{"compound": "am-SiO2 with a surface OH concentration of 4.1 per nm²", "system": "O atom (in C2H8NOSi; bonded to H and Si; accepting an H bond from O, donating an H bond to O) of the adsorbed product of the step O-SiH(NMe2)2* + H2O → O-SiH(NMe2)(OH)* + HNMe2 (earlier: SiH(NMe2)3 binds at O-H and loses NMe2 as HNMe2), adsorption density 0.69 nm⁻²", "method": "r2SCAN+rVV10", "remark": "one small patch, and a learned potential made the glass; the surface is metastable, as it has a lower form; the product may have lower forms", "d(O–H) [Å]": 0.98, "d(O–Si) [Å]": 1.65, "acceptor···H separation in the H bond accepted from O–H [Å]": 1.78, "d(H···O) of the donated H-bond [Å]": 1.82, "height relative to the topmost heavy atom of the surface before adsorption [Å]": 0.7}